First-principles data

crystal	symmetry	case	theory	remark	result	experiment
In2Hf4N3	P-3m1, trigonal	-	r2SCAN meta-GGA	-	ρ_calc 11.88 g/cc; decomposition energy (negative if stable) 62 meV per atom; E_coh 6.27 eV atom⁻¹; density of states at the Fermi level 0.35 per eV per atom	-
LaNiO2(O2)	P-1, triclinic	-	r2SCAN+U	-	largest site-resolved magnetic moment 1.02 μB; saturation magnetization 0.00 T; E(lowest non-FM order) − E(FM) -2.4 meV per magnetic atom	-
TiIr	Cmmm, orthorhombic	-	r2SCAN meta-GGA	-	net magnetization 0.00 μ_B/atom	-
MgTa5N6	P6_3/mmc, hexagonal	-	r2SCAN meta-GGA	-	modulus of elasticity in shear 222 GPa; elastic modulus 539 GPa	-
KSrCa3Co8GaGe7	I4mm	-	r2SCAN+rVV10	the magnetic order is undecided	largest site-resolved magnetic moment 0.70 μB; saturation magnetization 0.00 T; magnitude of the spin polarization at the Fermi level 0.00 %; E(lowest non-FM order) − E(FM) -3 meV per magnetic atom	-
Yb2ScTaO6	R3	-	DD-RSH-CAM with spin-orbit coupling	-	computed E_g^dir − E_g (DD-RSH-CAM) 0.01 eV	-
orthorhombic Cu2ZnGeS4	-	-	r2SCAN meta-GGA	-	ρ_calc 4.41 g/cc; decomposition energy (negative if stable) 6 meV per atom; E_coh 3.68 eV atom⁻¹	density = 4.35 g/cm³ (orthorhombic)
Ti12Co14Al33	R-3m, rhombohedral	-	r2SCAN meta-GGA	the magnetic order is undecided	net magnetization 0.06 μ_B/atom	-
Mn3Nb8O16	P-1, triclinic	neutral V(O) center	r2SCAN meta-GGA	-	change in total supercell magnetisation on introducing a vacancy 0.00 μB	-
Pb2MgNb2O10	P2_1, monoclinic	-	HSE06 hybrid DFT	-	computed E_g^dir 1.77 eV; computed band gap with SOC 1.80 eV	-
CsZr6Nb6Ge12Sb8Te4	Fmmm	-	r2SCAN+rVV10	-	average volume per atom 23.8 Å³/atom	-
Li2ZnNi3O8	P213	(100) surface	PET-MAD, on structures that it relaxed and DFT didn't	on (100), C next to Ni, H to O	dissociative adsorption energy of CH4 with fragments on neighboring sites, relaxed and evaluated with a machine-learned potential -1.19 eV	-
TiVB3	Cmcm, orthorhombic	(010) surface	r2SCAN meta-GGA	-	surface energy σ 2.75 J/m^2	-
RbAlTe2	C2/c, monoclinic	-	r2SCAN+rVV10	-	net magnetization 0.00 μ_B/atom	-
Ba8Ti6O19(O2)	P4/nmm, tetragonal	-	r2SCAN+U+rVV10	-	formation energy -3.30 eV atom⁻¹	-
ZnMoO4	C2/m	-	HSE06 hybrid DFT	-	computed E_g^dir 5.03 eV	ZnMoO4 (wolframite, P2/c): band gap = 3.22 eV
Li2HgSiSe4	P2_1, monoclinic	-	r2SCAN+rVV10	-	average volume per atom 24.0 Å³/atom	-
SrMgTe2	P-3m1, trigonal	-	r2SCAN+rVV10	-	computed energy gap 1.85 eV	-
CrIn2SnAs4	I-42m, tetragonal	-	HSE06+D3	the magnetic order is undecided	largest site-resolved magnetic moment 3.45 μB; saturation magnetization 0.22 T; E(lowest non-FM order) − E(FM) 1 meV per magnetic atom	-
GaAl2Te3	C2/m, monoclinic	(20-1) surface	r2SCAN+rVV10	-	surface energy σ 0.12 J/m^2	-
BaSrZnTeO6	F-43m, cubic	-	r2SCAN+rVV10	-	ρ_calc 6.61 g/cc; decomposition energy (negative if stable) 13 meV per atom; E_coh 4.83 eV atom⁻¹	-
SrCuN	P4/mmm, tetragonal	-	r2SCAN+rVV10	-	bulk modulus B_0 89 GPa	-
In8Ga8Al16O47Te	P1, triclinic	(100) surface	r2SCAN meta-GGA	-	surface energy σ 0.54 J/m^2	-
SiB6CP6	R3m, rhombohedral	(10-11) surface	r2SCAN+rVV10	may be polar	surface energy σ 2.66 J/m^2	-
LaHfTaO6	Pna21	(210) surface, against: SiC	r2SCAN meta-GGA	about 0.6 eV more on a face of like energy	ionization potential (semilocal DFT) 6.42 eV; semilocal EA 1.80 eV	-
AlGeSe4	I-42m, tetragonal	-	r2SCAN+rVV10	-	bulk modulus B_0 27 GPa	-
V5O6	Cm, monoclinic	-	HSE06 hybrid DFT	-	formation energy -2.60 eV atom⁻¹	-
Ni8In4TaTe8	P6_3/mmc, hexagonal	(10-10) surface, no spin	r2SCAN+rVV10	-	work function φ 4.39 eV	-
Au6AlSe2	P21/m	-	DFT (PBEsol)	-	ρ_calc 12.67 g/cc; decomposition energy (negative if stable) 134 meV per atom; density of states at the Fermi level 0.26 per eV per atom	-
LiNb6O12	P21/c	-	r2SCANh	the magnetic order is undecided	net magnetization 0.00 μ_B/atom	-
SrCa15SmCu31O64	P1	-	r2SCAN+U	-	average volume per atom 11.1 Å³/atom	-
ScAs	P63/mmc	-	DFT (PBEsol)	-	net magnetization 0.00 μ_B/atom	-